Mo2CuAl5 (P4/mmm) was studied in r2SCAN, where its mean Bader charge (Mo) equals -2.15 e, its mean Bader charge (Cu) equals -0.68 e and its mean Bader charge (Al) equals 1.00 e. Na$_2$YTiS$_4$ (P2/m, no. 10) was studied in r2SCAN, where its mean Bader charge (Na) equals 0.86 e, its mean Bader charge (Y) equals 2.01 e, its mean Bader charge (Ti) equals 1.74 e and its mean Bader charge (S) equals -1.37 e. LaAl$_3$Ge$_3$ (R$\bar{3}$, no. 148) was studied in r2SCAN, where its mean Bader charge (La) equals 1.57 e, its mean Bader charge (Al) equals 1.72 e and its mean Bader charge (Ge) equals -2.24 e. (C6H8N4)Cl2 (C2/m) was studied in r2SCAN+rVV10, where its mean Bader charge (C) equals 0.67 e, its mean Bader charge (H) equals 0.36 e, its mean Bader charge (N) equals -1.34 e and its mean Bader charge (Cl) equals -0.76 e. Within r2SCAN, BaCa$_2$WN$_4$ (Pmn2$_1$, no. 31) is found to have a mean Bader charge (Ba) of 1.41 e, a mean Bader charge (Ca) of 1.49 e, a mean Bader charge (W) of 2.38 e and a mean Bader charge (N) of -1.69 e. K$_2$RhNp$_3$O$_{12}$ (P1, no. 1) was studied in r2SCAN+U, where its mean Bader charge (K) equals 0.91 e, its mean Bader charge (Rh) equals 1.78 e, its mean Bader charge (Np) equals 2.86 e and its mean Bader charge (O) equals -1.01 e. ScCo$_4$Ga$_8$ (I4/mmm, no. 139) was studied in r2SCAN, where its mean Bader charge (Sc) equals 1.55 e, its mean Bader charge (Co) equals -0.40 e and its mean Bader charge (Ga) equals 0.01 e. Within r2SCAN, Ti6CO2N3 (C2/m) is found to have a mean Bader charge (Ti) of 1.76 e, a mean Bader charge (C) of -2.04 e, a mean Bader charge (O) of -1.46 e and a mean Bader charge (N) of -1.87 e. Within r2SCAN+U, Rb3NiF7 (P4/mbm) is found to have a mean Bader charge (Rb) of 0.92 e, a mean Bader charge (Ni) of 1.88 e and a mean Bader charge (F) of -0.66 e. Ni$_7$AlSb$_2$P$_2$ (I4/mmm, no. 139) was studied in r2SCAN, where its mean Bader charge (Ni) equals -0.29 e, its mean Bader charge (Al) equals 1.99 e, its mean Bader charge (Sb) equals 0.28 e and its mean Bader charge (P) equals -0.25 e. Within r2SCAN, MnRuSi (Pnma, no. 62) is found to have a mean Bader charge (Mn) of 0.84 e, a mean Bader charge (Ru) of -1.30 e and a mean Bader charge (Si) of 0.46 e. Within r2SCAN, FrIn$_3$ (I$\bar{4}$m2, no. 119) is found to have a mean Bader charge (Fr) of 0.69 e and a mean Bader charge (In) of -0.23 e. PdPt$_{12}$Cu$_3$ (P4/mmm, no. 123) was studied in r2SCAN, where its mean Bader charge (Pd) equals 0.18 e, its mean Bader charge (Pt) equals -0.14 e and its mean Bader charge (Cu) equals 0.51 e. Within r2SCAN, gamma-MgH2 (Pbcn) is found to have a mean Bader charge (Mg) of 1.68 e and a mean Bader charge (H) of -0.84 e. Within r2SCAN, paraelectric LiTaO$_3$ is found to have a mean Bader charge (Li) of 0.91 e, a mean Bader charge (Ta) of 3.07 e and a mean Bader charge (O) of -1.33 e. Within r2SCAN+rVV10, LiCeIBr$_4$ (C2/m, no. 12) is found to have a mean Bader charge (Li) of 0.91 e, a mean Bader charge (Ce) of 2.00 e, a mean Bader charge (I) of -0.43 e and a mean Bader charge (Br) of -0.62 e. TlBa$_2$PaO$_6$ (C2/m, no. 12) was studied in r2SCAN, where its mean Bader charge (Tl) equals 1.61 e, its mean Bader charge (Ba) equals 1.60 e, its mean Bader charge (Pa) equals 2.87 e and its mean Bader charge (O) equals -1.28 e. Y$_3$Mg$_3$IrCuAu (P$\bar{6}$, no. 174) was studied in r2SCAN, where its mean Bader charge (Y) equals 1.59 e, its mean Bader charge (Mg) equals 1.33 e, its mean Bader charge (Ir) equals -3.31 e, its mean Bader charge (Cu) equals -2.99 e and its mean Bader charge (Au) equals -2.46 e. Within r2SCAN+U, spinel Ni$_2$GeO$_4$ is found to have a mean Bader charge (Ni) of 1.35 e, a mean Bader charge (Ge) of 2.43 e and a mean Bader charge (O) of -1.29 e. Within r2SCAN, Sr$_2$ScTaS$_6$ (P2$_1$/c, no. 14) is found to have a mean Bader charge (Sr) of 1.57 e, a mean Bader charge (Sc) of 1.87 e, a mean Bader charge (Ta) of 2.28 e and a mean Bader charge (S) of -1.21 e. Cs4ThSe4 (C2/m) was studied in r2SCAN+rVV10, where its mean Bader charge (Cs) equals 0.75 e, its mean Bader charge (Th) equals 2.26 e and its mean Bader charge (Se) equals -1.31 e. Ba2PdAgSb2 (P-6m2) was studied in r2SCAN+rVV10, where its mean Bader charge (Ba) equals 1.33 e, its mean Bader charge (Pd) equals -0.71 e, its mean Bader charge (Ag) equals -0.38 e and its mean Bader charge (Sb) equals -0.79 e. CuS$_2$O$_5$ (C2/c, no. 15) was studied in r2SCAN+rVV10, where its mean Bader charge (Cu) equals 1.24 e, its mean Bader charge (S) equals 2.57 e and its mean Bader charge (O) equals -1.28 e. Within r2SCAN, Rb2BaZn3F12 (R-3m) is found to have a mean Bader charge (Rb) of 0.93 e, a mean Bader charge (Ba) of 1.74 e, a mean Bader charge (Zn) of 1.67 e and a mean Bader charge (F) of -0.72 e. Cu2HgSiS4 (I-42m) was studied in r2SCAN, where its mean Bader charge (Cu) equals 0.54 e, its mean Bader charge (Hg) equals 0.61 e, its mean Bader charge (Si) equals 2.62 e and its mean Bader charge (S) equals -1.08 e. Within r2SCAN, Ca$_2$Pt$_3$Al$_5$ (Cmc2$_1$, no. 36) is found to have a mean Bader charge (Ca) of 1.35 e, a mean Bader charge (Pt) of -3.40 e and a mean Bader charge (Al) of 1.50 e. Within r2SCAN, TiCr$_3$Ni$_{12}$ (P4/mmm, no. 123) is found to have a mean Bader charge (Ti) of 1.45 e, a mean Bader charge (Cr) of 0.84 e and a mean Bader charge (Ni) of -0.33 e. RbLiHgSe$_2$ (I$\bar{4}$m2, no. 119) was studied in r2SCAN+rVV10, where its mean Bader charge (Rb) equals 0.82 e, its mean Bader charge (Li) equals 0.89 e, its mean Bader charge (Hg) equals 0.22 e and its mean Bader charge (Se) equals -0.96 e. URu2Si2 (I4/mmm) was studied in r2SCAN, where its mean Bader charge (U) equals 1.66 e, its mean Bader charge (Ru) equals -1.04 e and its mean Bader charge (Si) equals 0.21 e. Within r2SCAN+rVV10, Ta3SBr6Cl (P3m1) is found to have a mean Bader charge (Ta) of 1.61 e, a mean Bader charge (S) of -0.91 e, a mean Bader charge (Br) of -0.54 e and a mean Bader charge (Cl) of -0.70 e. Within r2SCAN, La$_2$NiRh$_3$Ga$_4$ (P$\bar{4}$m2, no. 115) is found to have a mean Bader charge (La) of 1.59 e, a mean Bader charge (Ni) of -0.41 e, a mean Bader charge (Rh) of -1.10 e and a mean Bader charge (Ga) of 0.13 e. Ba$_2$NiAgZn$_6$ (Fm$\bar{3}$m, no. 225) was studied in r2SCAN, where its mean Bader charge (Ba) equals 1.18 e, its mean Bader charge (Ni) equals -0.67 e, its mean Bader charge (Ag) equals -0.81 e and its mean Bader charge (Zn) equals -0.15 e.